Compound & Symmetry & Method & Result \\
\hline
Al2Ta & P6/mmm & SevenNet-l3i5 (machine-learned potential) & frequency of the lowest Γ-point optical mode (negative values denote imaginary frequencies) 139.3 cm⁻¹ \\
MgZnHf2O6 & R3, No. 146 & HSE06@PBE & calculated VBM–CBM gap 6.1 eV \\